First-principles data

Task: estimate the r2SCAN on r2SCAN+rVV10 geometries result for a surface Cl atom (bonded to Al, and to Hf of the adsorbate; accepting an H bond from O; 0.2 Å below the adsorbate-free surface's top heavy atom) beside the adsorbed product of the step O-H* + Hf(NEtMe)4 → O-Hf(NEtMe)3* + HNEtMe on chlorinated α-Al2O3(0001) (5.1 terminal Cl/nm², 5.1 bridging OH/nm²) (adsorption density 0.73 nm⁻²) (remark: the product may have lower forms).
Answer: Bader effective charge of chlorine in the ground state -0.71 e and atoms-in-molecules (AIM) charge on Cl with the core vacancy present and its charge counted -0.02 e

Q: What does r2SCAN on r2SCAN+rVV10 geometries give for a Cl atom (in ClMoO2; bonded to Mo) of the adsorbed product of the step N-H* + MoO2Cl2 → N-MoO2Cl* + HCl on aminated (001) surface of monoclinic HfO2 with 3.8 bridging NH2 and 3.8 bridging OH groups per nm² (adsorption density 0.95 nm⁻²) (remark: the surface is metastable, as it has a lower form; the product may have lower forms)?
A: The Bader effective charge of chlorine in the ground state is -0.55 e, the atoms-in-molecules (AIM) charge on Cl with the core vacancy present and its charge counted is 0.10 e and the number of electrons gained by the adsorbate on core-hole formation from Bader analysis, which overestimates the charge transfer is 0.29.

Task: estimate the r2SCAN on r2SCAN+rVV10 geometries result for a Cl atom (bonded to Al; one of 2 alike) of intact adsorbed AlMeCl2 on Si(100)-(2×1), with one OH and one H on each dimer, and every OH on the same side of the row (coverage 0.85 per nm²) (remark: the surface is metastable, as it has a lower form).
Answer: Bader effective charge of chlorine in the ground state -0.82 e, atoms-in-molecules (AIM) charge on Cl with the core vacancy present and its charge counted -0.01 e, number of electrons gained by the adsorbate on core-hole formation from Bader analysis, which overestimates the charge transfer 0.09 and highest minus lowest initial-state Cl 2p3/2 core-level shift (CLS) among like atoms 0.22 eV